Computed values

We ran r2SCAN+rVV10//rev-vdW-DF2 on an adlayer of vtms on Cu(111) (0.9 nm² cell, vtms: vinyltrimethylsilane, SiC5H12) (remark: not checked against measurements) and found that its adsorption energy per adsorbate averaged over the adlayer, 1.1 per square nanometre, negative if bound is -0.91 eV and its adsorption energy per adsorbate averaged over the adlayer, 2.2 per square nanometre, negative if bound is -0.88 eV.
We ran rev-vdW-DF2 on NH3 adsorbed on Mo(321) (1.11 nm² cell) (remark: a forced packing, past saturation) and found that its adsorption energy per adsorbate averaged over the adlayer, 10.8 per square nanometre, negative if bound is -0.46 eV.
We ran optB88-vdW//rev-vdW-DF2 on an adlayer of PF3 on Si-terminated CoSi2(111) (1.12 nm² cell) (remark: not checked against measurements) and found that its adsorption energy per adsorbate averaged over the adlayer, 0.9 per square nanometre, negative if bound is -1.17 eV, its adsorption energy per adsorbate averaged over the adlayer, 1.8 per square nanometre, negative if bound is -1.14 eV, its adsorption energy per adsorbate averaged over the adlayer, 2.7 per square nanometre, negative if bound is -1.10 eV, its adsorption energy per adsorbate averaged over the adlayer, 3.6 per square nanometre, negative if bound is -0.91 eV and its adsorption energy per adsorbate averaged over the adlayer, 4.5 per square nanometre, negative if bound is -0.75 eV.
We ran optB88-vdW//rev-vdW-DF2 on PF3 adsorbed on Co(0001) (0.85 nm² cell) (remark: not checked against measurements; at best metastable in rev-vdW-DF2; a forced packing, past saturation) and found that its adsorption energy per adsorbate averaged over the adlayer, 7.1 per square nanometre, negative if bound is -0.45 eV.
We ran optB88-vdW//rev-vdW-DF2 on CO adsorbed on Ni(111) (0.85 nm² cell) (remark: not checked against measurements; a forced packing, past saturation) and found that its adsorption energy per adsorbate averaged over the adlayer, 15.3 per square nanometre, negative if bound is -1.32 eV.
When an adlayer of cod on Al/Ir-terminated IrAl(110) (1.79 nm² cell, cod: 1,5-cyclooctadiene) is calculated with r2SCAN+rVV10//rev-vdW-DF2 (remark: not checked against measurements), the adsorption energy per adsorbate averaged over the adlayer, 0.6 per square nanometre, negative if bound is -2.26 eV, the adsorption energy per adsorbate averaged over the adlayer, 1.1 per square nanometre, negative if bound is -2.14 eV, the adsorption energy per adsorbate averaged over the adlayer, 1.7 per square nanometre, negative if bound is -1.85 eV, the adsorption energy per adsorbate averaged over the adlayer, 2.2 per square nanometre, negative if bound is -1.72 eV, the adsorption energy per adsorbate averaged over the adlayer, 2.8 per square nanometre, negative if bound is -1.61 eV and the adsorption energy per adsorbate averaged over the adlayer, 3.4 per square nanometre, negative if bound is -1.27 eV.
When C6H6/γ-TiAl(110) (Al-terminated) (1.37 nm² cell) is calculated with RPBE//rev-vdW-DF2 (remark: not checked against measurements; at best metastable in rev-vdW-DF2; a forced packing, past saturation), the adsorption energy per adsorbate averaged over the adlayer, 4.4 per square nanometre, negative if bound is 2.60 eV.
We ran rev-vdW-DF2 on an adlayer of C6H6 on Si-terminated tetragonal WSi2(112) (1.66 nm² cell) (remark: not checked against measurements) and found that its adsorption energy per adsorbate averaged over the adlayer, 0.6 per square nanometre, negative if bound is -1.00 eV, its adsorption energy per adsorbate averaged over the adlayer, 1.2 per square nanometre, negative if bound is -0.98 eV, its adsorption energy per adsorbate averaged over the adlayer, 1.8 per square nanometre, negative if bound is -0.88 eV and its adsorption energy per adsorbate averaged over the adlayer, 2.4 per square nanometre, negative if bound is -0.81 eV.
When an adlayer of COD on Rh(111) (1.57 nm² cell, cod: 1,5-cyclooctadiene) is calculated with r2SCAN+rVV10//rev-vdW-DF2 (remark: not checked against measurements; the slab's lower magnetic state isn't used), the adsorption energy per adsorbate averaged over the adlayer, 0.6 per square nanometre, negative if bound is -2.63 eV, the adsorption energy per adsorbate averaged over the adlayer, 1.3 per square nanometre, negative if bound is -2.50 eV, the adsorption energy per adsorbate averaged over the adlayer, 1.9 per square nanometre, negative if bound is -2.39 eV, the adsorption energy per adsorbate averaged over the adlayer, 2.5 per square nanometre, negative if bound is -2.08 eV and the adsorption energy per adsorbate averaged over the adlayer, 3.2 per square nanometre, negative if bound is -1.89 eV.
When CO adlayer on the Al-terminated θ-CuAl2(001) surface (1.46 nm² cell) is calculated with r2SCAN+rVV10//rev-vdW-DF2 (remark: not checked against measurements; may be too high, as it was run without spin), the adsorption energy per adsorbate averaged over the adlayer, 0.7 per square nanometre, negative if bound is -0.80 eV.
We ran optB88-vdW//rev-vdW-DF2 on an adlayer of CH3 on W(110) (1.14 nm² cell) and found that its adsorption energy per adsorbate averaged over the adlayer, 0.9 per square nanometre, negative if bound is -2.58 eV, its adsorption energy per adsorbate averaged over the adlayer, 3.5 per square nanometre, negative if bound is -2.60 eV, its adsorption energy per adsorbate averaged over the adlayer, 5.3 per square nanometre, negative if bound is -2.50 eV, its adsorption energy per adsorbate averaged over the adlayer, 7.0 per square nanometre, negative if bound is -2.35 eV, its adsorption energy per adsorbate averaged over the adlayer, 8.8 per square nanometre, negative if bound is -2.20 eV and its adsorption energy per adsorbate averaged over the adlayer, 10.5 per square nanometre, negative if bound is -1.97 eV.
We ran optB88-vdW//rev-vdW-DF2 on an adlayer of CH2CHCHCH2 on Ru(10-15) (1.35 nm² cell) and found that its adsorption energy per adsorbate averaged over the adlayer, 0.7 per square nanometre, negative if bound is -3.05 eV, its adsorption energy per adsorbate averaged over the adlayer, 1.5 per square nanometre, negative if bound is -2.88 eV, its adsorption energy per adsorbate averaged over the adlayer, 2.2 per square nanometre, negative if bound is -2.59 eV, its adsorption energy per adsorbate averaged over the adlayer, 3.0 per square nanometre, negative if bound is -2.31 eV, its adsorption energy per adsorbate averaged over the adlayer, 3.7 per square nanometre, negative if bound is -2.08 eV and its adsorption energy per adsorbate averaged over the adlayer, 4.4 per square nanometre, negative if bound is -1.66 eV.
When CH3-covered Si-terminated IrSi(011) (cell axes b < a < c) (1.57 nm² cell) is calculated with r2SCAN+rVV10//rev-vdW-DF2 (remark: not checked against measurements), the adsorption energy per adsorbate averaged over the adlayer, 10.2 per square nanometre, negative if bound is -2.11 eV.
We ran RPBE//rev-vdW-DF2 on an adsorption layer of CO on the (210) facet of TiSi (silicon termination, cell edges b < c < a) (0.97 nm² cell) (remark: not checked against measurements; a forced packing, past saturation) and found that its adsorption energy per adsorbate averaged over the adlayer, 14.4 per square nanometre, negative if bound is -0.13 eV.
We ran r2SCAN+rVV10//rev-vdW-DF2 on CO-covered N/Ti-terminated TiN(100) (1.07 nm² cell) (remark: not checked against measurements; at best metastable in rev-vdW-DF2; a forced packing, past saturation) and found that its adsorption energy per adsorbate averaged over the adlayer, 15.8 per square nanometre, negative if bound is -0.17 eV.
We ran rev-vdW-DF2 on tetragonal MoSi2(112) slab with Si termination and a C6H6 adsorbate layer (1.24 nm² cell) (remark: not checked against measurements; the surface itself rearranges; at best metastable in rev-vdW-DF2; a forced packing, past saturation; lies above a mixture of thinner and denser layers in rev-vdW-DF2) and found that its adsorption energy per adsorbate averaged over the adlayer, 2.4 per square nanometre, negative if bound is 0.83 eV.
When an adlayer of tmeda on Ni-terminated δ-Ni2Si(100) (axes b < a < c) (1.05 nm² cell, tmeda: tetramethylethylenediamine) is calculated with optB88-vdW//rev-vdW-DF2 (remark: not checked against measurements), the adsorption energy per adsorbate averaged over the adlayer, 1.0 per square nanometre, negative if bound is -2.56 eV, the adsorption energy per adsorbate averaged over the adlayer, 1.9 per square nanometre, negative if bound is -1.90 eV and the adsorption energy per adsorbate averaged over the adlayer, 2.9 per square nanometre, negative if bound is -1.38 eV.
We ran RPBE//rev-vdW-DF2 on NH3 adsorbed on Ir(111) (1.03 nm² cell) (remark: at best metastable in rev-vdW-DF2) and found that its adsorption energy per adsorbate averaged over the adlayer, 6.8 per square nanometre, negative if bound is -0.04 eV.
When AlF-covered Al/Ni-terminated NiAl(110) (0.94 nm² cell) is calculated with rev-vdW-DF2 (remark: not checked against measurements; the surface itself rearranges), the adsorption energy per adsorbate averaged over the adlayer, 12.8 per square nanometre, negative if bound is -2.16 eV.
When Si-terminated MnP-type RhSi(011) with an adlayer of CO (axes b < a < c) (1.58 nm² cell) is calculated with rev-vdW-DF2 (remark: not checked against measurements; lies above a mixture of thinner and denser layers in rev-vdW-DF2), the adsorption energy per adsorbate averaged over the adlayer, 7.6 per square nanometre, negative if bound is -1.04 eV.
When an adlayer of NO on Ni/Si-terminated NiSi(111) (1.16 nm² cell) is calculated with r2SCAN+rVV10//rev-vdW-DF2 (remark: not checked against measurements; the surface itself rearranges; at best metastable in rev-vdW-DF2; the program warned about an electronic state), the adsorption energy per adsorbate averaged over the adlayer, 13.0 per square nanometre, negative if bound is -1.44 eV.
We ran optB88-vdW//rev-vdW-DF2 on the C6H6* adlayer on β-Mo2N(001) (Mo/N termination) (1.08 nm² cell) (remark: not checked against measurements; at best metastable in rev-vdW-DF2; a forced packing, past saturation) and found that its adsorption energy per adsorbate averaged over the adlayer, 3.7 per square nanometre, negative if bound is -0.64 eV.
When Si-terminated NiSi2(111) with an adlayer of CO (1.15 nm² cell) is calculated with RPBE//rev-vdW-DF2 (remark: not checked against measurements), the adsorption energy per adsorbate averaged over the adlayer, 0.9 per square nanometre, negative if bound is 0.03 eV, the adsorption energy per adsorbate averaged over the adlayer, 3.5 per square nanometre, negative if bound is 0.05 eV and the adsorption energy per adsorbate averaged over the adlayer, 5.2 per square nanometre, negative if bound is 0.04 eV.
We ran rev-vdW-DF2 on CO overlayer on CsCl-structured RuSi(110) with both Ru and Si exposed (0.97 nm² cell) (remark: not checked against measurements) and found that its adsorption energy per adsorbate averaged over the adlayer, 1.0 per square nanometre, negative if bound is -1.77 eV, its adsorption energy per adsorbate averaged over the adlayer, 4.1 per square nanometre, negative if bound is -1.71 eV, its adsorption energy per adsorbate averaged over the adlayer, 6.2 per square nanometre, negative if bound is -1.65 eV, its adsorption energy per adsorbate averaged over the adlayer, 8.2 per square nanometre, negative if bound is -1.57 eV, its adsorption energy per adsorbate averaged over the adlayer, 9.3 per square nanometre, negative if bound is -1.41 eV and its adsorption energy per adsorbate averaged over the adlayer, 10.3 per square nanometre, negative if bound is -1.27 eV.